First-principles data

formula; symmetry; method; result
RhLiO2; Fd-3m; r²SCAN; "electric field gradient V_zz at O -2.58 ×10²¹ V/m²; O-site field-gradient asymmetry parameter 0.00; O quadrupolar coupling constant C_Q (absolute value) 1.60 MHz; highest O NQR frequency 0.479 MHz"
Pd3Mg2; C2/m; r²SCAN; volume per atom 15.4 Å³ per atom
AlPd2Y; R-3m; r²SCAN; "reflectance at a wavelength of 450 nm 41 %; reflectance at a wavelength of 550 nm 50 %; reflectance at a wavelength of 633 nm 63 %; reflectance at a wavelength of 650 nm 65 %"
PbBAsO5; P31; HSE; "calculated smallest direct gap 5.48 eV; calculated E_g^SOC 4.92 eV; calculated minimum direct band gap with spin-orbit coupling 5.12 eV"
OsCs3Cl7; P4/mbm; r2SCAN+rVV10; "distance to the convex hull 36 meV per atom; cohesive energy of the solid 3.49 eV per atom; mass density 4.01 g cm⁻³; ΔE_f with SOC -1.672 eV per atom"
Cu2KICl2; P2_1/m; r2SCAN + SOC; "energy separation of the spin-split valence bands 0.00 meV; valence-band spin-splitting coefficient α 0.00 eV Å; CB spin splitting 0.00 meV; spin-splitting coefficient α_CB 0.00 eV Å"
Ca2Ga3; Fdd2; r²SCAN; "CIELAB lightness 84; a* -4; CIELAB b* 6; C* 7"
C7H5N3O2; P-1; r2SCAN+rVV10; formation energy per atom -0.13 eV per atom